Task: estimate the rev-vdW-DF2 result for Ge3Ga2Te6 (R3m).
Answer: lattice constant a 4.112 Å, lattice constant c 61.44 Å, density 6.218 g/cm³, mean distance to the nearest neighbour 2.819 Å, shortest distance from Te to its first shell of neighbours 2.798 Å and longest distance from Te to its first shell of neighbours 2.974 Å